Compound & Case & Method & Remark & Stable charge across the gap of 4H-SiC [e] \\
\hline
Si-site Ge near the boundary between SiO$_{2}$ and polar-face 4H-SiC & SiO$_{2}$ on carbon-face (000$\bar{1}$) 4H-SiC, site in the SiC 1.4 Å away from interface 2, with 4 nearest-neighbour C & TASK & one site in one model; shallow levels aren't counted & 0.00 \\